Computed values

| Formula | System | Method | Remark | Normal component of the electric field within the film (negative if directed against the polarisation) [MV/cm] |
|---|---|---|---|---|
| MFM capacitor of tetragonal (P4mm) BaTiO3 (001) with its Ni-terminated NiAl(001) top and bottom electrodes shorted | BaO-terminated film of 17 cation planes, NiAl electrodes (CsCl structure) coherently strained to the film, sharp interfaces, monodomain | r2SCAN+rVV10 | not checked against measurements | -0.7 |
| a shorted capacitor of wurtzite AlN (0001) between Ru(0001) electrodes | 8 cation planes thick, hcp Ru strained to fit the film, abrupt single-domain model | RPBE on r2SCAN+rVV10 geometries | not checked against measurements; sensitive to the k-mesh | 1.0 |
| a shorted capacitor of polar (Pca21) Hf0.5Zr0.5O2 (001) between W(110) electrodes | 8 cation planes thick, ordered alloy, bcc W strained to fit the film, abrupt single-domain model, polarization counted from cubic fluorite, with 1/2 O removed and 1/2 N added for each outermost cation at its top interface, polarized toward the top interface | LDA on r2SCAN+rVV10 geometries | not checked against measurements | -1.5 |
| shorted parallel-plate capacitor made of (0001)-oriented WZ Al0.75Sc0.25N and (111)-oriented, nitrogen-terminated TaN electrodes | 8-cation-layer film, minority cations ordered in zigzag chains, NaCl-type TaN electrodes strained to the film's lattice, monodomain, sharp interfaces | RPBE on r2SCAN+rVV10 geometries | not checked against measurements; an electrode reconstructed | 2.2 |
| thin-film AlN(0001) capacitor (wurtzite phase, NbO2-terminated SrNbO3(001) electrodes, short-circuited) | 8 cation monolayers, cubic SrNbO3 perovskite epitaxially strained to the film, atomically sharp interfaces, single domain | PBEsol on r2SCAN+rVV10 geometries | not checked against measurements; the electrode is strained by up to 5.7%; an electrode reconstructed | -2.0 |
| MFM capacitor at V = 0 (film: Pca21 Hf0.5Zr0.5O2 (111), both electrodes: Ru (0001)) | 6 cation planes thick, ordered alloy, hcp Ru strained to fit the film, abrupt single-domain model, polarization counted from cubic fluorite, with 1/2 O removed and 1/2 N added for each outermost cation at its top interface, polarized toward the top interface | RPBE on r2SCAN+rVV10 geometries | not checked against measurements | -0.9 |
| metal-ferroelectric-metal stack of (001)-oriented P4mm BaTiO3 and V(001) electrodes at zero bias | 16 cation planes thick, ending in TiO2 below and BaO above, bcc V strained to fit the film, abrupt single-domain model, polarized away from the top interface, reached by spontaneous reversal from the opposite polarity | PBEsol on r2SCAN+rVV10 geometries | not checked against measurements; the electrode is strained by up to 5.9%; carriers spilled into the film in r2SCAN+rVV10, so barriers and fields reflect a pinned band edge, not the interface | 1.4 |
| metal-ferroelectric-metal stack of (001)-oriented P4mm BaTiO3 and Pt(001) electrodes at zero bias | 17 cation planes thick, ending in BaO, at -3% biaxial strain, fcc Pt strained to fit the film, single domain | TASK on r2SCAN+rVV10 geometries | not checked against measurements; an interface reacted | 0.8 |